Simulation summary

* Fe2 In1 Re1 (Fm-3m, no. 225): PBEsol (remark: doubtful: a reported test of magnetic order or of stability may not show what is said of it) largest spin moment on one atom 1.124 μB
* Al1 C2 Ti1 (P4/mmm, no. 123): r2SCAN bulk modulus 227 GPa
* Ge1 Ni1 Ta1 (P63mc, no. 186): PBEsol bulk modulus 188 GPa
* Al2GeS (I-42d): r2SCAN lowest optical phonon at the zone centre (negative if imaginary) 104.2 cm⁻¹, mean lattice thermal conductivity at 300 K 16.78 W/(m K), lattice thermal conductivity across the c axis at 300 K 16.32 W/(m K), lattice thermal conductivity along the c axis at 300 K 17.72 W/(m K), mean lattice thermal conductivity at 300 K with a single isotope of each element 17.54 W/(m K)
* Ge5 Sn1 (P3m1, no. 156), at 6 GPa: PBEsol lowest optical phonon at the zone centre (negative if imaginary) 37.31 cm⁻¹
* In2Ga2AsSb3 (P-4m2): HSEsol lowest optical phonon at the zone centre (negative if imaginary) 45.62 cm⁻¹
* Co4 Cu2 Ni3 Pt3 (I4/mmm, no. 139): r2SCAN volume 12.1 Å³/atom
* Ga1 In2 P3 (P3m1, no. 156), -2.25% biaxial strain in the (0001) plane: PBEsol (remark: without LO-TO splitting) highest zone-center phonon frequency 366 cm-1
* Ir2 Sc1 Zr1 (Cmmm, no. 65): optB88-vdW density of states within about 0.2 eV of the Fermi level 0.632 states/eV per atom, mean Fermi velocity 4.865 10⁵ m/s
* Hf6 N2 O1 (P-31m, no. 162): HSE06 density of states within about 0.2 eV of the Fermi level 0.502 states/eV per atom
* BaPtSe (P63/mmc): r2SCAN volume 25.8 Å³/atom
* F6 K1 La1 Sn1 (P3, no. 143): r2SCAN elastic constant C13 33.13 GPa, elastic constant C33 107.7 GPa, elastic constant C44 24.67 GPa, Poisson's ratio (Hill average) 0.318, longitudinal speed of sound in a polycrystal 4.029 km/s, transverse speed of sound in a polycrystal 2.083 km/s